crystal  case  method  remark  result
bare wurtzite ZnO(10-10)  reaction SiH2(NEt2)2 → SiH2(NEt2)* + NEt2* (dissociative adsorption), 1.34 nm² cell  r2SCAN+rVV10  crowded by its periodic images; the saddle may be that of another motion  Bader charge of the reacting Zn atom at the transition state 1.24 e; Bader charge of the reacting O atom at the transition state -1.53 e; Bader charge of the reacting Si atom at the transition state 3.00 e; Bader charge of the reacting N atom at the transition state -1.12 e
zb-ZnS(110), bare  etch step *ZnCl + HCl(g) → *ZnCl-Cl + H (on 1 S) (HCl splitting its H-Cl bond; once the site has reacted with 1 HCl), lateral cell area of 1.22 nm²  r2SCAN+rVV10  the saddle covers only a later part of the step  Bader charge of the reacting Zn atom at the transition state 1.07 e; Bader charge of the reacting S atom at the transition state -0.86 e; Bader charge of the reacting Cl atom at the transition state -0.52 e; Bader charge of the reacting H atom at the transition state 0.35 e